Calculated properties

FeAl2S4 in I-42m
functional: HSE06
calculated least direct gap: 3.44 eV

NaAg(NO3)2 in C2/c
functional: HSE06
calculated least direct gap: 4.01 eV
calculated band gap with spin-orbit coupling: 3.97 eV

NiAlTeO6 in P42nm
functional: HSE06
calculated least direct gap: 2.18 eV
calculated band gap with spin-orbit coupling: 2.14 eV

Mg2ZnSb2 in P3m1
functional: r2SCAN
calculated least direct gap: 1.08 eV
calculated band gap with spin-orbit coupling: 0.00 eV

K2S3 in Cmc21
functional: r2SCAN+rVV10
calculated least direct gap: 1.62 eV

MnGa2PuO8 in Cmmm
functional: r2SCAN
calculated least direct gap: 0.83 eV
calculated band gap with spin-orbit coupling: 0.50 eV

Ag2ZnAuF6 in P-1
functional: HSE06
calculated least direct gap: 2.41 eV
calculated band gap with spin-orbit coupling: 2.16 eV

(H3O)ReO4 in P-1
functional: HSE06
calculated least direct gap: 5.62 eV
calculated band gap with spin-orbit coupling: 5.57 eV
calculated least direct gap with spin-orbit coupling: 5.59 eV

Pu(BH4)3 in Fm-3c
functional: r2SCAN
calculated least direct gap: 0.73 eV
calculated band gap with spin-orbit coupling: 0.56 eV

Li2MnGe3O8 in R-3m
functional: HSE06
calculated least direct gap: 2.93 eV

C8H5NO8U in C2/c
functional: HSE06
calculated least direct gap: 4.24 eV
calculated band gap with spin-orbit coupling: 4.04 eV
calculated least direct gap with spin-orbit coupling: 4.04 eV

C12H15ClO3S in C2
functional: HSE06
calculated least direct gap: 4.70 eV
calculated band gap with spin-orbit coupling: 4.60 eV

CuMnNp2O8 in Cmmm
functional: HSE06
calculated least direct gap: 0.90 eV

K3Np2PuTe6 in C2/m
functional: r2SCAN+rVV10
calculated least direct gap: 0.76 eV
calculated band gap with spin-orbit coupling: 0.33 eV

Tl2YBiS4 in P2/m
functional: HSE06
calculated least direct gap: 1.72 eV
calculated band gap with spin-orbit coupling: 0.84 eV
calculated least direct gap with spin-orbit coupling: 1.08 eV

Li2Mn3CrO8 in C2/m
functional: HSE06
calculated least direct gap: 2.48 eV